formula	symmetry	method	DOS within ~0.2 eV of EF [states/eV per atom]	Fermi-surface average of vF [10⁵ m/s]
WIr	P4/mmm, no. 123	HSE06	0.324	9.936